DFT results

| Compound | Symmetry | Functional | Result |
|---|---|---|---|
| Y2Pt4CuP3 | P-4m2 | r²SCAN | nearest neighbours (Pt–P) 2.29 Å; nearest neighbours (Pt–Cu) 2.43 Å; nearest neighbours (Y–P) 3.16 Å |
| Ba2HoCu3O6 | P4/mmm | r2SCAN+U | nearest neighbours (Cu–O) 1.81 Å; nearest neighbours (Ho–O) 2.39 Å; nearest neighbours (Ba–O) 2.77 Å |
| Cs2LiSnBr5 | Cmc2_1 | r2SCAN+rVV10 | nearest neighbours (Li–Br) 2.44 Å; nearest neighbours (Sn–Br) 2.80 Å; nearest neighbours (Cs–Br) 3.48 Å |
| TlSn2Br6 | C2/m | r2SCAN+rVV10 | nearest neighbours (Sn–Br) 2.62 Å; nearest neighbours (Tl–Br) 3.28 Å |
| ZrCo8Zn3 | P3m1 | r²SCAN | nearest neighbours (Co–Co) 2.31 Å; nearest neighbours (Co–Zn) 2.68 Å; nearest neighbours (Zr–Co) 2.79 Å |
| In3Zr3TiS8 | R-3m | r²SCAN | nearest neighbours (Ti–S) 2.51 Å; nearest neighbours (Zr–S) 2.58 Å; nearest neighbours (In–S) 3.14 Å |
| CuInI4 | I-4 | r2SCAN+rVV10 | nearest neighbours (Cu–I) 2.60 Å; nearest neighbours (In–I) 2.75 Å |
| Zr3Ni4Sb2As2 | I-42m | r²SCAN | nearest neighbours (Zr–Ni) 2.50 Å; nearest neighbours (Ni–Sb) 2.53 Å; nearest neighbours (Ni–As) 2.54 Å |
| Y2CTe | P6_3/mmc | r²SCAN | nearest neighbours (Y–C) 2.58 Å; nearest neighbours (Y–Te) 3.12 Å |
| La3CuZn2 | P4/mmm | r²SCAN | nearest neighbours (La–Cu) 3.18 Å; nearest neighbours (La–Zn) 3.23 Å |
| CoTi4Te8 | C2/m | r2SCAN+rVV10 | nearest neighbours (Co–Te) 2.69 Å; nearest neighbours (Ti–Te) 2.73 Å |
| ZrTi2Zn3 | P4/mmm | r²SCAN | nearest neighbours (Ti–Zn) 2.70 Å; nearest neighbours (Zr–Zn) 2.88 Å |